Calculated properties

Q: What does hybrid DFT (HSE06) give for Be migration by the interstitial mechanism in HfO2 [Pca21] (polar orthorhombic, charge +2)?
A: The migration barrier height along [0 0 1] is 0.87 eV.

Q: What does RPA+ on HSE06's orbitals give for Cu migration by the interstitial mechanism in BN (hexagonal, charge 0, unpaired electrons: 1) (remark: The program warned of lost_moment; this method missed its lab check)?
A: The migration barrier in the (0 0 1) plane is 0.20 eV.

Task: estimate the DFT (r2SCAN) result for Cl(i) diffusion in 3C-SiC (1- charge state) (remark: At the lowest form or the saddle a carrier is only weakly bound, and spreads over much of the supercell; this method missed its lab check).
Answer: migration energy for three-dimensional diffusion 1.43 eV

Q: What does RPA+ on HSE06's orbitals give for Br(i) diffusion in zincblende ZnTe (1- charge state) (remark: this method missed its lab check)?
A: The migration energy for three-dimensional diffusion is 0.87 eV.

Task: estimate the RPA+ on r²SCAN's orbitals result for Be(i) diffusion in β-Ga2O3 (2+ charge state) (remark: this method missed its lab check).
Answer: E_mig for diffusion along [0 1 0] 0.85 eV